La4In2O (space group I4/mmm), (100) surface, 12.2 Å film by HSE03 → work function 2.68 eV
NbRuCo, (11-20) film, thickness ≈ 8 Å, Cu substituted for the outermost Co by optPBE-vdW → work function 5.02 eV
TiVAs (space group P4/nmm), (100) surface, 5.3 Å film by r2SCAN+D3(BJ)+SOC → work function 4.08 eV
Fe2Co5Si (space group Pbam), (100) surface, 12.0 Å film by r2SCAN+rVV10 → work function 4.30 eV
RuRh2Co(110) surface (space group P4/mmm, #123), 3.7-Å-thick slab by GGA-PBEsol → work function 5.06 eV
V3Mo (space group Cmcm), (001) surface, 8.6 Å film by LDA → work function 5.16 eV
Au3Cu(10-10) surface (space group P6_3/mmc, #194), 9.7-Å-thick slab by r²SCAN (remark: doubtful) → work function 5.12 eV
LuCd, (110) film, thickness ≈ 13 Å, Hg substituted for the outermost Cd by GGA-PBEsol → work function 3.82 eV
HfPd2P2(11-20) surface (space group P-3m1, #164), 7.8-Å-thick slab by LDA → work function 5.07 eV
Y3Sc7(010) surface (space group C2/m, #12), 4.7-Å-thick slab by LDA → work function 2.93 eV
TaW2Mo(110) surface (space group Fm-3m, #225), 6.7-Å-thick slab by HSE03+SOC → work function 4.80 eV
Ba3Zn4Ge2(110) surface (space group C2/m, #12), 8.2-Å-thick slab by r²SCAN → work function 3.05 eV
YRhSb(110) surface (space group F-43m, #216), 11.4-Å-thick slab by N12 → work function 3.25 eV
Mg2AuAg, (110) film, approximately 9 Å thick by HSEsol (remark: doubtful) → work function 4.05 eV
Sc2PdAg (space group Fm-3m), (110) surface, 9.4 Å film by GGA-PBEsol → work function 3.54 eV
Sr2NiGe2(010) surface (space group C2/m, #12), 4.3-Å-thick slab by r2SCAN+SOC → work function 2.54 eV
NbRu3, (0001) film, approximately 9 Å thick by GGA-PBEsol → work function 4.61 eV
Rh2AgSi (space group P4/mmm), (110) surface, 4.0 Å film by r²SCAN → work function 4.73 eV
BaRhPt2Ga4(10-10) surface (space group R-3m, #166), 4.9-Å-thick slab by HSE → work function 3.98 eV
SrCaNb2O6(100) surface (space group I-42m, #121), 11.2-Å-thick slab by HSE → work function 2.42 eV
BaNiF6 (barium hexafluoronickelate(IV)), (11-20) film, thickness ≈ 11 Å, Cl substituted for the outermost F by HSE (remark: doubtful: the run may have ended in a false, metastable or unconverged electronic or spin state) → work function 6.05 eV
TaNb5W2(100) surface (space group I4/mmm, #139), 4.6-Å-thick slab by HSE → work function 4.59 eV
CaMgYZn(110) surface (space group P4mm, #99), 12.6-Å-thick slab by HSE → work function 3.15 eV
Sc4Pd2AuIn (space group R-3m), (11-20) surface, 7.1 Å film by r²SCAN → work function 3.72 eV